When V3Si5C8 [P3m1, trigonal] is calculated with PBEsol, the formation energy from the elements is 0.01 eV per atom.

We ran PBEsol on Rh2Sn3Pb [Fmm2, orthorhombic] and found that its formation energy from the elements is -0.36 eV per atom.

When Mn5Fe [Cm, monoclinic] is calculated with PBEsol, the formation energy from the elements is -0.05 eV per atom.

When Sc3Ni2Cd [P4/mmm] is calculated with LDA, the formation energy from the elements is -0.47 eV per atom.

We ran HSE06 on MgTaPd6 [P4/mmm] and found that its formation energy from the elements is -0.70 eV per atom.

We ran SCAN on AlB3N3P [P-6m2] (remark: doubtful: it includes the strain energy of another functional's geometry) and found that its formation energy from the elements is 1.47 eV per atom.

We ran PBEsol on Sc5HfAu4 [P4/mmm] and found that its formation energy from the elements is -0.65 eV per atom.

When YPdGa [P-62m, hexagonal] is calculated with PET-MAD-S 1.6 (machine-learned potential), the formation energy from the elements is -0.95 eV per atom.